Simulation summary

r2SCAN gives Sc2CoIr in P4/mmm a states at Fermi level with spin-orbit coupling of 0.25 per eV per atom and a cohesive energy with spin-orbit coupling of 5.48 eV/atom.
r2SCAN predicts that Y4Ni2InSn4 in C2/m has a states at Fermi level with spin-orbit coupling of 0.39 per eV per atom.